[r²SCAN] KAgCd3S4 (Cm): density = 4.42 g/cm³, energy above competing phases = 44 meV/atom, cohesive energy = 2.86 eV/atom
[r2SCAN+U] Mo2FeO7 (P21/c): density = 3.19 g/cm³
[r2SCAN+U] CrCaF6 (R-3): density = 3.00 g/cm³, energy above competing phases = -31 meV/atom
[r²SCAN] Zn5Ca (P6/mmm): density = 5.98 g/cm³, energy above competing phases = -20 meV/atom, states at Fermi level = 0.30 per eV per atom
[r²SCAN] SnPbCs (P1): density = 5.42 g/cm³, cohesive energy = 2.53 eV/atom
[r2SCAN+U+rVV10] Mn(HCO3)2 (Pbca): density = 2.78 g/cm³, energy above competing phases = 10 meV/atom
[r2SCAN+rVV10] CsNaS3 (Cmc21): density = 2.73 g/cm³, cohesive energy = 3.06 eV/atom
[r²SCAN] CdNi4Hf (F-43m): density = 11.07 g/cm³, energy above competing phases = -1 meV/atom, cohesive energy = 4.68 eV/atom, states at Fermi level = 0.70 per eV per atom
[r2SCAN+rVV10] CrO2F2 (P21/c): density = 3.31 g/cm³, energy above competing phases = 114 meV/atom, cohesive energy = 4.27 eV/atom
[GGA-PBE] TiNi3 (R-3m): density = 7.90 g/cm³, energy above competing phases = 4 meV/atom, cohesive energy = 5.37 eV/atom, states at Fermi level = 0.28 per eV per atom
[r2SCAN+rVV10] Sr3Mn2ZnP4 (P3m1): density = 3.92 g/cm³, cohesive energy = 3.81 eV/atom, states at Fermi level = 0.10 per eV per atom
[GGA-PBE] CdTlCl3 (Pnma): density = 4.96 g/cm³, energy above competing phases = -14 meV/atom, cohesive energy = 2.53 eV/atom; vs expt.: CdTlCl3 (phase not stated): density 5.31 g/cm³